1. (100)-oriented Si (2×1 reconstruction, starting termination of one H per dimer atom, subsequent HF uptake of 2.5 nm⁻²), recoil ejection of SiF3 from the surface, one run with SiF3 recoiling as a unit at an initial 4.07 eV along the outward normal, bound to the surface by 1 Si–Si bond, its Si starting 0.93 Å below the uppermost atom, 1.18 nm² supercell at 0 K: r2SCAN molecular dynamics max atomic displacement (slab atoms, at the time of SiF3 escape) 0.57 Å
2. Cl/Cu(110) at a coverage of 1.4 atoms/nm², recoil ejection of CuCl from the surface, kick along the outward normal to the group CuCl as a whole with ligands that it shared with its neighbours, which has 7 Cu-Cu and 1 Cl-Cu bonds to the surface and whose Cu lies 1.83 Å below the highest atom, 0.72 nm² cell at 0 K, one trajectory after a recoil of 4.452 eV: r2SCAN molecular dynamics max atomic displacement (slab atoms, at the time of CuCl escape) 0.26 Å
3. fluorinated monoclinic HfO2(001), with 7.6 bridging F per nm², recoil ejection of HfF from the surface, kick along the outward normal to the group HfF as a whole with ligands that it shared with its neighbours, which has 4 Hf-O, 1 Hf-F and 1 F-Hf bonds to the surface and whose Hf lies 1.13 Å below the highest atom, 1.06 nm² cell at 0 K, one trajectory after a recoil of 14.26 eV: r2SCAN molecular dynamics (remark: may be off, as the trajectory didn't conserve energy well) max atomic displacement (slab atoms, at the time of HfF2O escape) 0.83 Å
4. α-cristobalite SiO2(101) with 4.9 OCH3 per nm², recoil ejection of CH3 from the surface, kick along the outward normal to the group CH3 as a whole, which has 1 C-O bond to the surface and whose C lies 1.02 Å below the highest atom, 1.63 nm² cell at 0 K, one trajectory after a recoil of 6.186 eV: r2SCAN molecular dynamics max atomic displacement (slab atoms, at the time of CH3 escape) 0.54 Å